{"formula": "a-In-Ga-O (cation ratio In:Ga = 3:1)", "case": "O atom (of those within 4 Å) whose 1s level changes most at an O vacancy (charge 0)", "xc": "HSE06 on r2SCAN geometries", "remark": "such values missed their lab check; a learned potential made the glass; some sites may ionize in a larger cell; some sites aren't minima in HSE06; some sites include a lasting rearrangement of the glass", "size of the quadrupole coupling C_Q of ¹⁷O (mean over 14 sites) [MHz]": 4.59, "size of the quadrupole coupling C_Q of ¹⁷O (lowest of 14 sites) [MHz]": 1.52, "size of the quadrupole coupling C_Q of ¹⁷O (highest of 14 sites) [MHz]": 7.11, "scatter (1σ) of the size of the quadrupole coupling C_Q of ¹⁷O (over 14 sites) [MHz]": 1.61, "size of the quadrupole coupling C_Q of ¹⁷O (mean over the 5 sites where it's bonded to 2 In and 1 Ga) [MHz]": 5.37, "size of the quadrupole coupling C_Q of ¹⁷O (mean over the 4 sites where it's bonded to 3 In) [MHz]": 4.88}
{"formula": "amorphous In-Ga-Zn oxide (In:Ga:Zn = 2:3:1)", "case": "O atom (of those within 4 Å) whose 1s level changes most at an O vacancy (charge +2)", "xc": "r²SCAN", "remark": "such values missed their lab check; a learned potential made the glass; some sites include a lasting rearrangement of the glass", "size of the quadrupole coupling C_Q of ¹⁷O (mean over 7 sites) [MHz]": 4.26, "size of the quadrupole coupling C_Q of ¹⁷O (lowest of 7 sites) [MHz]": 2.95, "size of the quadrupole coupling C_Q of ¹⁷O (highest of 7 sites) [MHz]": 5.51, "scatter (1σ) of the size of the quadrupole coupling C_Q of ¹⁷O (over 7 sites) [MHz]": 0.99}
{"formula": "amorphous In-Ga oxide (In:Ga = 2:1)", "case": "hydroxyl's O at interstitial H (charge -1; with two electrons trapped on metals)", "xc": "r²SCAN", "remark": "such values missed their lab check; a learned potential made the glass; some sites may ionize in a larger cell; some sites aren't minima in HSE06; some sites include a lasting rearrangement of the glass; most sites are probably less stable than at charge +1", "size of the quadrupole coupling C_Q of ¹⁷O (mean over 8 sites) [MHz]": 4.93, "size of the quadrupole coupling C_Q of ¹⁷O (lowest of 8 sites) [MHz]": 3.68, "size of the quadrupole coupling C_Q of ¹⁷O (highest of 8 sites) [MHz]": 6.82, "scatter (1σ) of the size of the quadrupole coupling C_Q of ¹⁷O (over 8 sites) [MHz]": 1.23}
{"formula": "a-In-Zn-O (cation ratio In:Zn = 1:2)", "case": "hydroxyl's O at interstitial H (charge +1)", "xc": "LAK on r2SCAN geometries", "remark": "such values missed their lab check; a learned potential made the glass; some sites aren't minima in HSE06; some sites include a lasting rearrangement of the glass", "size of the quadrupole coupling C_Q of ¹⁷O (mean over 8 sites) [MHz]": 5.24, "size of the quadrupole coupling C_Q of ¹⁷O (lowest of 8 sites) [MHz]": 3.09, "size of the quadrupole coupling C_Q of ¹⁷O (highest of 8 sites) [MHz]": 7.14, "scatter (1σ) of the size of the quadrupole coupling C_Q of ¹⁷O (over 8 sites) [MHz]": 1.45}
{"formula": "amorphous multicomponent oxide with In, Ga and Zn cations in a mole ratio of 1:2:1", "case": "O atom (of those within 4 Å) whose 1s level changes most at an O vacancy holding one H (charge -1; with two electrons trapped on metals)", "xc": "HSE06 on r2SCAN geometries", "remark": "such values missed their lab check; a learned potential made the glass; some sites may ionize in a larger cell; some sites aren't minima in HSE06; some sites include a lasting rearrangement of the glass; most sites are probably less stable than at charge +1", "size of the quadrupole coupling C_Q of ¹⁷O (mean over 12 sites) [MHz]": 4.23, "size of the quadrupole coupling C_Q of ¹⁷O (lowest of 12 sites) [MHz]": 2.05, "size of the quadrupole coupling C_Q of ¹⁷O (highest of 12 sites) [MHz]": 5.92, "scatter (1σ) of the size of the quadrupole coupling C_Q of ¹⁷O (over 12 sites) [MHz]": 1.18}
{"formula": "a-In-Ga-O (cation ratio In:Ga = 1:2)", "case": "hydroxyl's O at interstitial H (charge +1)", "xc": "HSE06 on r2SCAN geometries", "remark": "such values missed their lab check; a learned potential made the glass; some sites include a lasting rearrangement of the glass", "size of the quadrupole coupling C_Q of ¹⁷O (mean over 8 sites) [MHz]": 5.54, "size of the quadrupole coupling C_Q of ¹⁷O (lowest of 8 sites) [MHz]": 4.26, "size of the quadrupole coupling C_Q of ¹⁷O (highest of 8 sites) [MHz]": 6.81, "scatter (1σ) of the size of the quadrupole coupling C_Q of ¹⁷O (over 8 sites) [MHz]": 0.94}
{"formula": "amorphous In-Ga-Zn oxide (In:Ga:Zn = 2:1:1)", "case": "O atom (of those within 4 Å) whose 1s level changes most at interstitial H (charge -1)", "xc": "HSE06 on r2SCAN geometries", "remark": "such values missed their lab check; a learned potential made the glass; some sites include a lasting rearrangement of the glass; most sites probably have a lower form", "size of the quadrupole coupling C_Q of ¹⁷O (mean over 27 sites) [MHz]": 3.84, "size of the quadrupole coupling C_Q of ¹⁷O (lowest of 27 sites) [MHz]": 1.39, "size of the quadrupole coupling C_Q of ¹⁷O (highest of 27 sites) [MHz]": 5.76, "scatter (1σ) of the size of the quadrupole coupling C_Q of ¹⁷O (over 27 sites) [MHz]": 1.33, "size of the quadrupole coupling C_Q of ¹⁷O (mean over the 3 sites where it's bonded to 2 In, 1 Ga and 1 Zn) [MHz]": 2.18, "size of the quadrupole coupling C_Q of ¹⁷O (mean over the 5 sites where it's bonded to 2 In and 1 Zn) [MHz]": 4.68}
{"formula": "amorphous multicomponent oxide with In, Ga and Zn cations in a mole ratio of 4:1:1", "case": "O atom (of those within 4 Å) whose 1s level changes most at an O vacancy holding two H (charge 0)", "xc": "HSE06 on r2SCAN geometries", "remark": "such values missed their lab check; a learned potential made the glass; some sites include a lasting rearrangement of the glass", "size of the quadrupole coupling C_Q of ¹⁷O (mean over 4 sites) [MHz]": 3.98, "size of the quadrupole coupling C_Q of ¹⁷O (lowest of 4 sites) [MHz]": 2.90, "size of the quadrupole coupling C_Q of ¹⁷O (highest of 4 sites) [MHz]": 4.74, "scatter (1σ) of the size of the quadrupole coupling C_Q of ¹⁷O (over 4 sites) [MHz]": 0.86}
{"formula": "a-InGaZnO₄ obtained at a quenching rate of 270 K ps⁻¹", "case": "hydroxyl's O at interstitial H (charge -1; with two electrons trapped on metals)", "xc": "r²SCAN", "remark": "such values missed their lab check; a learned potential made the glass; some sites may ionize in a larger cell; some sites aren't minima in HSE06; most sites include a lasting rearrangement of the glass; most sites are probably less stable than at charge +1", "size of the quadrupole coupling C_Q of ¹⁷O (mean over 32 sites) [MHz]": 5.58, "size of the quadrupole coupling C_Q of ¹⁷O (lowest of 32 sites) [MHz]": 3.46, "size of the quadrupole coupling C_Q of ¹⁷O (highest of 32 sites) [MHz]": 7.29, "scatter (1σ) of the size of the quadrupole coupling C_Q of ¹⁷O (over 32 sites) [MHz]": 1.11, "size of the quadrupole coupling C_Q of ¹⁷O (mean over the 3 sites where it's bonded to 2 Ga and 1 Zn) [MHz]": 5.14, "size of the quadrupole coupling C_Q of ¹⁷O (mean over the 4 sites where it's bonded to 2 In) [MHz]": 5.89}
{"formula": "amorphous In-Ga-Zn oxide (In:Ga:Zn = 5:1:3)", "case": "O atom (of those within 4 Å) whose 1s level changes most at an O vacancy holding one H (charge +1)", "xc": "HSE06 on r2SCAN geometries", "remark": "such values missed their lab check; a learned potential made the glass; some sites aren't minima in HSE06; some sites include a lasting rearrangement of the glass", "size of the quadrupole coupling C_Q of ¹⁷O (mean over 12 sites) [MHz]": 3.24, "size of the quadrupole coupling C_Q of ¹⁷O (lowest of 12 sites) [MHz]": 1.29, "size of the quadrupole coupling C_Q of ¹⁷O (highest of 12 sites) [MHz]": 5.35, "scatter (1σ) of the size of the quadrupole coupling C_Q of ¹⁷O (over 12 sites) [MHz]": 1.34, "size of the quadrupole coupling C_Q of ¹⁷O (mean over the 3 sites where it's bonded to 2 In, 1 Ga and 1 Zn) [MHz]": 2.57, "size of the quadrupole coupling C_Q of ¹⁷O (mean over the 3 sites where it's bonded to 3 In and 1 Zn) [MHz]": 1.99}
{"formula": "amorphous multicomponent oxide with In, Ga and Zn cations in a mole ratio of 1:1:2", "case": "O atom (of those within 4 Å) whose 1s level changes most at an O vacancy (charge +2)", "xc": "LAK on r2SCAN geometries", "remark": "such values missed their lab check; a learned potential made the glass; some sites aren't minima in HSE06; most sites include a lasting rearrangement of the glass", "size of the quadrupole coupling C_Q of ¹⁷O (mean over 19 sites) [MHz]": 3.07, "size of the quadrupole coupling C_Q of ¹⁷O (lowest of 19 sites) [MHz]": 1.43, "size of the quadrupole coupling C_Q of ¹⁷O (highest of 19 sites) [MHz]": 6.03, "scatter (1σ) of the size of the quadrupole coupling C_Q of ¹⁷O (over 19 sites) [MHz]": 1.22, "size of the quadrupole coupling C_Q of ¹⁷O (mean over the 3 sites where it's bonded to 1 Ga and 3 Zn) [MHz]": 2.37, "size of the quadrupole coupling C_Q of ¹⁷O (mean over the 5 sites where it's bonded to 1 In, 1 Ga and 2 Zn) [MHz]": 2.70}
{"formula": "a-Ga-Zn-O (cation ratio Ga:Zn = 1:2)", "case": "O atom (of those within 4 Å) whose 1s level changes most at an O vacancy holding one H (charge -1; with two electrons trapped on metals)", "xc": "HSE06 on r2SCAN geometries", "remark": "such values missed their lab check; a learned potential made the glass; some sites may ionize in a larger cell; some sites include a lasting rearrangement of the glass; most sites are probably less stable than at charge +1", "size of the quadrupole coupling C_Q of ¹⁷O (mean over 5 sites) [MHz]": 3.80, "size of the quadrupole coupling C_Q of ¹⁷O (lowest of 5 sites) [MHz]": 2.65, "size of the quadrupole coupling C_Q of ¹⁷O (highest of 5 sites) [MHz]": 5.90, "scatter (1σ) of the size of the quadrupole coupling C_Q of ¹⁷O (over 5 sites) [MHz]": 1.37}
{"formula": "amorphous In-Ga-Zn oxide (In:Ga:Zn = 1:1:4)", "case": "O atom (of those within 4 Å) whose 1s level changes most at an O vacancy (charge 0)", "xc": "HSE06 on r2SCAN geometries", "remark": "such values missed their lab check; a learned potential made the glass; some sites may ionize in a larger cell; some sites include a lasting rearrangement of the glass", "size of the quadrupole coupling C_Q of ¹⁷O (mean over 16 sites) [MHz]": 3.15, "size of the quadrupole coupling C_Q of ¹⁷O (lowest of 16 sites) [MHz]": 1.31, "size of the quadrupole coupling C_Q of ¹⁷O (highest of 16 sites) [MHz]": 5.67, "scatter (1σ) of the size of the quadrupole coupling C_Q of ¹⁷O (over 16 sites) [MHz]": 1.26, "size of the quadrupole coupling C_Q of ¹⁷O (mean over the 4 sites where it's bonded to 1 Ga and 3 Zn) [MHz]": 2.26, "size of the quadrupole coupling C_Q of ¹⁷O (mean over the 4 sites where it's bonded to 4 Zn) [MHz]": 2.23}
{"formula": "amorphous multicomponent oxide with In, Ga and Zn cations in a mole ratio of 4:2:3", "case": "O atom (of those within 4 Å) whose 1s level changes most at interstitial H (charge -1)", "xc": "LAK on r2SCAN geometries", "remark": "such values missed their lab check; a learned potential made the glass; some sites include a lasting rearrangement of the glass; most sites probably have a lower form", "size of the quadrupole coupling C_Q of ¹⁷O (mean over 23 sites) [MHz]": 3.33, "size of the quadrupole coupling C_Q of ¹⁷O (lowest of 23 sites) [MHz]": 1.33, "size of the quadrupole coupling C_Q of ¹⁷O (highest of 23 sites) [MHz]": 5.21, "scatter (1σ) of the size of the quadrupole coupling C_Q of ¹⁷O (over 23 sites) [MHz]": 1.19}
{"formula": "amorphous In-Ga-Zn oxide (In:Ga:Zn = 1:3:2)", "case": "O atom (of those within 4 Å) whose 1s level changes most at an O vacancy (charge 0)", "xc": "HSE06 on r2SCAN geometries", "remark": "such values missed their lab check; a learned potential made the glass", "size of the quadrupole coupling C_Q of ¹⁷O (mean over the 3 sites where it's bonded to 1 In and 2 Ga) [MHz]": 6.07, "size of the quadrupole coupling C_Q of ¹⁷O (mean over the 3 sites where it's bonded to 1 In, 2 Ga and 1 Zn) [MHz]": 2.59}
{"formula": "amorphous In-Ga oxide (In:Ga = 1:5)", "case": "hydroxyl's O at interstitial H (charge -1; with two electrons trapped on metals)", "xc": "HSE06 on r2SCAN geometries", "remark": "such values missed their lab check; a learned potential made the glass; some sites include a lasting rearrangement of the glass; most sites are probably less stable than at charge +1", "size of the quadrupole coupling C_Q of ¹⁷O (mean over 8 sites) [MHz]": 5.82, "size of the quadrupole coupling C_Q of ¹⁷O (lowest of 8 sites) [MHz]": 3.92, "size of the quadrupole coupling C_Q of ¹⁷O (highest of 8 sites) [MHz]": 6.83, "scatter (1σ) of the size of the quadrupole coupling C_Q of ¹⁷O (over 8 sites) [MHz]": 0.98}
{"formula": "amorphous multicomponent oxide with In, Ga and Zn cations in a mole ratio of 2:1:3", "case": "hydroxyl's O at interstitial H (charge +1)", "xc": "r²SCAN", "remark": "such values missed their lab check; a learned potential made the glass; some sites include a lasting rearrangement of the glass", "size of the quadrupole coupling C_Q of ¹⁷O (mean over 8 sites) [MHz]": 4.79, "size of the quadrupole coupling C_Q of ¹⁷O (lowest of 8 sites) [MHz]": 2.87, "size of the quadrupole coupling C_Q of ¹⁷O (highest of 8 sites) [MHz]": 6.22, "scatter (1σ) of the size of the quadrupole coupling C_Q of ¹⁷O (over 8 sites) [MHz]": 1.05}
{"formula": "a-In-Ga-O (cation ratio In:Ga = 1:1)", "case": "hydroxyl's O at interstitial H (charge -1; with two electrons trapped on metals)", "xc": "r²SCAN", "remark": "such values missed their lab check; a learned potential made the glass; some sites may ionize in a larger cell; some sites aren't minima in HSE06; most sites include a lasting rearrangement of the glass; most sites are probably less stable than at charge +1", "size of the quadrupole coupling C_Q of ¹⁷O (mean over 16 sites) [MHz]": 5.09, "size of the quadrupole coupling C_Q of ¹⁷O (lowest of 16 sites) [MHz]": 3.44, "size of the quadrupole coupling C_Q of ¹⁷O (highest of 16 sites) [MHz]": 6.90, "scatter (1σ) of the size of the quadrupole coupling C_Q of ¹⁷O (over 16 sites) [MHz]": 0.91, "size of the quadrupole coupling C_Q of ¹⁷O (mean over the 3 sites where it's bonded to 2 In and 1 Ga) [MHz]": 4.47, "size of the quadrupole coupling C_Q of ¹⁷O (mean over the 4 sites where it's bonded to 3 In) [MHz]": 5.45}
{"formula": "a-In-Zn-O (cation ratio In:Zn = 1:3)", "case": "O atom (of those within 4 Å) whose 1s level changes most at an O vacancy (charge 0)", "xc": "r²SCAN", "remark": "such values missed their lab check; a learned potential made the glass; most sites may ionize in a larger cell; some sites aren't minima in HSE06; some sites include a lasting rearrangement of the glass", "size of the quadrupole coupling C_Q of ¹⁷O (mean over 16 sites) [MHz]": 2.50, "size of the quadrupole coupling C_Q of ¹⁷O (lowest of 16 sites) [MHz]": 0.86, "size of the quadrupole coupling C_Q of ¹⁷O (highest of 16 sites) [MHz]": 4.23, "scatter (1σ) of the size of the quadrupole coupling C_Q of ¹⁷O (over 16 sites) [MHz]": 0.80, "size of the quadrupole coupling C_Q of ¹⁷O (mean over the 3 sites where it's bonded to 3 In and 1 Zn) [MHz]": 2.47, "size of the quadrupole coupling C_Q of ¹⁷O (mean over the 8 sites where it's bonded to 1 In and 3 Zn) [MHz]": 2.37}
{"formula": "amorphous In2O3", "case": "O atom (of those within 4 Å) whose 1s level changes most at an O vacancy (charge +2)", "xc": "HSE06 on r2SCAN geometries", "remark": "such values missed their lab check; a learned potential made the glass; some sites aren't minima in HSE06; some sites include a lasting rearrangement of the glass", "size of the quadrupole coupling C_Q of ¹⁷O (mean over 16 sites) [MHz]": 3.55, "size of the quadrupole coupling C_Q of ¹⁷O (lowest of 16 sites) [MHz]": 1.52, "size of the quadrupole coupling C_Q of ¹⁷O (highest of 16 sites) [MHz]": 6.50, "scatter (1σ) of the size of the quadrupole coupling C_Q of ¹⁷O (over 16 sites) [MHz]": 1.56, "size of the quadrupole coupling C_Q of ¹⁷O (mean over the 9 sites where it's bonded to 3 In) [MHz]": 4.55, "size of the quadrupole coupling C_Q of ¹⁷O (mean over the 7 sites where it's bonded to 4 In) [MHz]": 2.27}
{"formula": "amorphous multicomponent oxide with In, Ga and Zn cations in a mole ratio of 3:2:1", "case": "O atom (of those within 4 Å) whose 1s level changes most at an O vacancy (charge 0)", "xc": "r²SCAN", "remark": "such values missed their lab check; a learned potential made the glass; some sites may ionize in a larger cell; some sites aren't minima in HSE06", "size of the quadrupole coupling C_Q of ¹⁷O (mean over 8 sites) [MHz]": 4.11, "size of the quadrupole coupling C_Q of ¹⁷O (lowest of 8 sites) [MHz]": 2.19, "size of the quadrupole coupling C_Q of ¹⁷O (highest of 8 sites) [MHz]": 5.84, "scatter (1σ) of the size of the quadrupole coupling C_Q of ¹⁷O (over 8 sites) [MHz]": 1.54}
{"formula": "amorphous multicomponent oxide with In, Ga and Zn cations in a mole ratio of 5:1:6", "case": "O atom (of those within 4 Å) whose 1s level changes most at an O vacancy holding two H (charge 0)", "xc": "LAK on r2SCAN geometries", "remark": "such values missed their lab check; a learned potential made the glass; some sites include a lasting rearrangement of the glass", "size of the quadrupole coupling C_Q of ¹⁷O (mean over 4 sites) [MHz]": 2.16, "size of the quadrupole coupling C_Q of ¹⁷O (lowest of 4 sites) [MHz]": 1.49, "size of the quadrupole coupling C_Q of ¹⁷O (highest of 4 sites) [MHz]": 2.98, "scatter (1σ) of the size of the quadrupole coupling C_Q of ¹⁷O (over 4 sites) [MHz]": 0.62}
{"formula": "amorphous Ga-Zn oxide (Ga:Zn = 5:1)", "case": "hydroxyl's O at interstitial H (charge -1; with two electrons trapped on metals)", "xc": "r²SCAN", "remark": "such values missed their lab check; a learned potential made the glass; some sites may ionize in a larger cell; some sites include a lasting rearrangement of the glass; most sites are probably less stable than at charge +1", "size of the quadrupole coupling C_Q of ¹⁷O (mean over 8 sites) [MHz]": 7.05, "size of the quadrupole coupling C_Q of ¹⁷O (lowest of 8 sites) [MHz]": 6.25, "size of the quadrupole coupling C_Q of ¹⁷O (highest of 8 sites) [MHz]": 7.92, "scatter (1σ) of the size of the quadrupole coupling C_Q of ¹⁷O (over 8 sites) [MHz]": 0.61, "size of the quadrupole coupling C_Q of ¹⁷O (mean over the 4 sites where it's bonded to 2 Ga) [MHz]": 6.91, "size of the quadrupole coupling C_Q of ¹⁷O (mean over the 3 sites where it's bonded to 1 Ga and 1 Zn) [MHz]": 7.29}
{"formula": "amorphous In-Zn oxide (In:Zn = 1:5)", "case": "O atom (of those within 4 Å) whose 1s level changes most at an O vacancy (charge +2)", "xc": "LAK on r2SCAN geometries", "remark": "such values missed their lab check; a learned potential made the glass; some sites include a lasting rearrangement of the glass", "size of the quadrupole coupling C_Q of ¹⁷O (mean over 8 sites) [MHz]": 2.34, "size of the quadrupole coupling C_Q of ¹⁷O (lowest of 8 sites) [MHz]": 1.45, "size of the quadrupole coupling C_Q of ¹⁷O (highest of 8 sites) [MHz]": 3.44, "scatter (1σ) of the size of the quadrupole coupling C_Q of ¹⁷O (over 8 sites) [MHz]": 0.66, "size of the quadrupole coupling C_Q of ¹⁷O (mean over the 3 sites where it's bonded to 1 In and 3 Zn) [MHz]": 2.90, "size of the quadrupole coupling C_Q of ¹⁷O (mean over the 4 sites where it's bonded to 4 Zn) [MHz]": 1.87}